Calculated properties

InGaZnO₄ (amorphous, quench rate = 270 K/ps), O atom (of a hydroxyl; neighbours Zn at 2.09 Å (which has 4 O), In at 2.28 Å (6 O), In at 2.52 Å (6 O); H at 0.977 Å; 0.98 Å from the defect) at interstitial H (charge +1; as a hydroxyl; nearest metals Zn at 2.4 Å, Zn at 2.6 Å, In at 2.7 Å, Ga at 3.0 Å and In at 3.0 Å); HSE06 on r²SCAN geometries (remark: such values missed their lab check; a learned potential made the glass; includes a lasting rearrangement of the glass; the sign means little, as η is near 1); ¹⁷O quadrupole coupling C_Q (eQV_zz/h): -4.99 MHz; quadrupole asymmetry parameter η: 0.96